Calculated properties

r2SCAN run on CSi (space group F-43m), Ge on Si's site at the Si core of the 90° Shockley partial, Burgers vector 1/6⟨112⟩, line along ⟨110⟩, glide plane (111), core structure: glide set, with the double-period reconstruction, one defect per 12.3 Å of line finished: distance between Ge and its closest neighboring atom at the core, charge 0 = 1.94 Å, Löwdin charge on Ge at the dislocation core in charge state 0 = 0.61 e, separation between the most favourable binding site and the centre of the dislocation core in charge state 0 = 0.8 Å, excess Voronoi volume of its most stable site in the clean dislocation core, for charge state 0 = 11.7 %